compound  system  theory  remark  result
dried amorphous SiO2, with strained, exposed Si and 1.4 free OH per nm²  surface O atom (bonded to Si, and to Ta of the adsorbate; 0.9 Å below the adsorbate-free surface's top heavy atom) beside intact adsorbed TaCl5, coverage 0.69 per nm²  PBEsol ΔSCF on r²SCAN+rVV10 geometries  its lab check passed, but had no case like this; one small patch, and a learned potential made the glass; the surface is metastable, as it has a lower form; at best metastable, as a reacted form is lower; a bond of the surface opens  BE(O 1s) relative to E_vac of the surface prior to adsorption (single-line experimental calibration) 536.06 eV; O 1s relative binding energy (substrate line set to zero) -2.12 eV
clean (-111)-oriented monoclinic HfO2 surface  surface O atom (bonded to 2 Hf, and to Hf of the adsorbate; 0.1 Å above the adsorbate-free surface's top heavy atom) beside intact adsorbed Hf(NEtMe)4, adsorption density 0.76 nm⁻²  HSE06 ΔSCF on r²SCAN+rVV10 geometries  its lab check passed, but had no case like this  BE(O 1s) relative to E_vac of the surface prior to adsorption (single-line experimental calibration) 534.80 eV; O 1s relative binding energy (substrate line set to zero) -0.69 eV
hydroxylated α-Al2O3(0001), with 5.1 terminal OH and 5.1 bridging OH per nm²  surface O atom (bonded to H and Al; level with the surface's top heavy atom; one of 7 alike)  r²SCAN ΔSCF on r²SCAN+rVV10 geometries  -  O 1s photoelectron peak position on a vacuum-referenced binding-energy scale calibrated with one experimental line 537.04 eV; O 1s relative binding energy (substrate line set to zero) 0.52 eV; O 1s initial-state shift vs. the substrate line -0.57 eV; ΔBE_final(O 1s) vs. substrate peak 1.09 eV